Computed values

According to rev-vdW-DF2, Co(CH3N(CH2)CH2CH2N(CH3)CH3) adsorbed on Si-terminated CoSi2(111) has a q_Bader(ads) of 0.09 e, a ΔΦ_ads at an area of 1.12 nm² per adsorbate of -1.95 eV and a wavenumber of the stiffest harmonic adsorbate mode of 3081 cm^-1.
At the rev-vdW-DF2 level, CHOH on the (110) surface of molybdenum precovered with 7.1 fluorine atoms per nm² (1.12 nm² cell) (remark: the layer rearranges into a higher form than its reference, and a lower one may exist) shows a q_Bader(ads) of -0.76 e, a work function shift upon adsorption of -0.71 eV and a wavenumber of the stiffest harmonic adsorbate mode of 3499 cm^-1.
According to rev-vdW-DF2, Ru(cyclo[CH2CHCHCHCHCH])(CO)3 adsorbed on Ru(0001) precovered with 7.5 CO per nm² (1.59 nm² cell) has a q_Bader(ads) of -0.88 e, a work function shift upon adsorption of -0.99 eV and a wavenumber of the stiffest harmonic adsorbate mode of 3127 cm^-1.
According to rev-vdW-DF2, the Co(PF3)2 adsorbate on the Al/Co-terminated CoAl(110) facet has a q_Bader(ads) of -0.67 e, a ΔΦ_ads at an area of 0.91 nm² per adsorbate of 0.63 eV and a wavenumber of the stiffest harmonic adsorbate mode of 853 cm^-1.
At the rev-vdW-DF2 level, HCl adsorbed on Ir(111) precovered with 7.8 Cl per nm² (1.03 nm² cell) (remark: the search may have missed a lower arrangement of the layer) shows a q_Bader(ads) of -0.02 e, a work function shift upon adsorption of 0.29 eV and a wavenumber of the stiffest harmonic adsorbate mode of 2620 cm^-1.
According to rev-vdW-DF2, MoHCp2 adsorbed on Mo/N-terminated β-Mo2N(001) has a q_Bader(ads) of -0.96 e, a ΔΦ_ads at an area of 1.62 nm² per adsorbate of -0.47 eV and a wavenumber of the stiffest harmonic adsorbate mode of 3153 cm^-1.
According to r2SCAN+rVV10, N2H4 on the bare p(2×2)-reconstructed Ge(100) surface with buckled dimers (coverage 0.78 per nm², intact) has a total Bader charge summed over the adsorbate atoms, net of nuclear charge of 0.14 e and a vacuum level shift upon adsorption of -0.47 eV.
According to r2SCAN+rVV10, AsH3 on an a-Si3N4 slab with 4.3 NH2 and 4.3 NH per nm² (coverage 0.86 per nm², intact) (remark: one small patch, and a learned potential made the glass; the surface is metastable, as it has a lower form) has a total Bader charge summed over the adsorbate atoms, net of nuclear charge of -0.01 e and a vacuum level shift upon adsorption of 0.14 eV.
According to r2SCAN+rVV10, iPrOH adsorbed on hydroxylated monoclinic ZrO2(-111), with 4.5 bridging OH per nm² (coverage 0.75 per nm², intact) (remark: a bond of the surface opens) has a total Bader charge summed over the adsorbate atoms, net of nuclear charge of 0.00 e and a vacuum level shift upon adsorption of -0.26 eV.
At the r2SCAN+rVV10 level, EtOH adsorbed on Si(100)-(2×1), with one OH and one H on each dimer, and every OH on the same side of the row (coverage 0.85 per nm², intact) shows a total Bader charge summed over the adsorbate atoms, net of nuclear charge of 0.01 e and a vacuum level shift upon adsorption of 0.09 eV.
According to rev-vdW-DF2, the NiCl adsorbate on the Ni/Si-terminated NiSi(111) facet has a q_Bader(ads) of -0.81 e, a ΔΦ_ads at an area of 1.16 nm² per adsorbate of 0.07 eV and a wavenumber of the stiffest harmonic adsorbate mode of 288 cm^-1.
According to rev-vdW-DF2, SiF2I* on the Si-terminated hexagonal MoSi2(10-11) surface has a q_Bader(ads) of -0.38 e, a ΔΦ_ads at an area of 1.07 nm² per adsorbate of 0.27 eV and a wavenumber of the stiffest harmonic adsorbate mode of 831 cm^-1.
At the rev-vdW-DF2 level, Zr(cyclo[C(CH2)CHCHCHCH]) adsorbed on Si-terminated ZrSi2(021) (axes c < a < b) shows a q_Bader(ads) of 0.33 e, a ΔΦ_ads at an area of 0.92 nm² per adsorbate of -0.58 eV and a wavenumber of the stiffest harmonic adsorbate mode of 3148 cm^-1.
According to rev-vdW-DF2, Ni(CH3N(CH3)CH2C(CH3)O) adsorbed on Ni-terminated δ-Ni2Si(100) (axes b < a < c) has a q_Bader(ads) of -0.10 e, a ΔΦ_ads at an area of 1.05 nm² per adsorbate of -0.92 eV and a wavenumber of the stiffest harmonic adsorbate mode of 3044 cm^-1.
At the r2SCAN+rVV10 level, Cl2 on the fully Si–H terminated 4H-SiC(0001) surface (coverage 1.02 per nm², intact) shows a total Bader charge summed over the adsorbate atoms, net of nuclear charge of -0.06 e and a vacuum level shift upon adsorption of 0.23 eV.
At the r2SCAN+rVV10 level, atomic F adsorbed on bare tetragonal SrTiO3(001), SrO-ended (coverage 0.83 per nm²) (remark: the real surface's reconstruction is left out) shows a total Bader charge summed over the adsorbate atoms, net of nuclear charge of -0.83 e, a vacuum level shift upon adsorption of 0.56 eV and an adsorbate magnetic moment, Hirshfeld spin analysis, magnitude of 0.07 μ_B.
At the rev-vdW-DF2 level, Al(CH3)2 adsorbed on Al-terminated γ-TiAl(110) (remark: some starts fell apart, so it may be short-lived) shows a q_Bader(ads) of -0.07 e, a ΔΦ_ads at an area of 1.37 nm² per adsorbate of 0.17 eV and a wavenumber of the stiffest harmonic adsorbate mode of 3007 cm^-1.
At the r2SCAN+rVV10 level, atomic F adsorbed on GaN(0001), with H on three in four of the top Ga atoms (coverage 0.95 per nm²) (remark: a self-trapped state could be lower; the gap nearly closes, so it's sensitive to the cell and method; the slab has an unscreened polarization field; at best metastable, as a reacted form is lower in r2SCAN+rVV10) shows a total Bader charge summed over the adsorbate atoms, net of nuclear charge of -0.75 e, a vacuum level shift upon adsorption of 0.54 eV and an adsorbate magnetic moment, Hirshfeld spin analysis, magnitude of 0.00 μ_B.
According to r2SCAN+rVV10, atomic N adsorbed on fluorinated monoclinic HfO2(001), with 7.6 bridging F per nm² (coverage 0.95 per nm²) (remark: one of several forms of this termination; the surface is metastable, as it has a lower form; a bond of the surface opens) has a total Bader charge summed over the adsorbate atoms, net of nuclear charge of -0.58 e, a vacuum level shift upon adsorption of 0.25 eV and an adsorbate magnetic moment, Hirshfeld spin analysis, magnitude of 0.46 μ_B.
At the rev-vdW-DF2 level, the Al(CH3)3F adsorbate on the Al/Rh-terminated RhAl(110) facet (remark: some starts fell apart, so it may be short-lived) shows a q_Bader(ads) of -0.70 e, a ΔΦ_ads at an area of 1.01 nm² per adsorbate of 0.03 eV and a wavenumber of the stiffest harmonic adsorbate mode of 3022 cm^-1.
At the rev-vdW-DF2 level, SiH2Cl adsorbed on Si-terminated C54-TiSi2(111) precovered with 3.7 N(CH3)2 per nm² (1.36 nm² cell) (remark: the layer rearranges into a higher form than its reference, and a lower one may exist) shows a q_Bader(ads) of -0.28 e, a work function shift upon adsorption of 0.43 eV and a wavenumber of the stiffest harmonic adsorbate mode of 2104 cm^-1.
According to r2SCAN+rVV10, Si2H6 on an otherwise clean W(110) surface (coverage 0.88 per nm², intact) (remark: partly dissociated, with a bond stretched by over 18%; at best metastable, as a reacted form is lower in r2SCAN+rVV10; some Bader basins are ill defined) has a total Bader charge summed over the adsorbate atoms, net of nuclear charge of -1.12 e.
According to r2SCAN+rVV10, F/a-Al2O3 (bare surface) (coverage 0.90 per nm²) (remark: one small patch, and a learned potential made the glass; a bond of the surface opens) has a total Bader charge summed over the adsorbate atoms, net of nuclear charge of -0.91 e, a vacuum level shift upon adsorption of -0.06 eV and an adsorbate magnetic moment, Hirshfeld spin analysis, magnitude of 0.00 μ_B.
At the r2SCAN+rVV10 level, HfF4 on a-SiO2 with 4.1 F per nm² (coverage 0.69 per nm², intact) (remark: one small patch, and a learned potential made the glass; the surface is metastable, as it has a lower form) shows a total Bader charge summed over the adsorbate atoms, net of nuclear charge of -0.05 e and a vacuum level shift upon adsorption of 0.30 eV.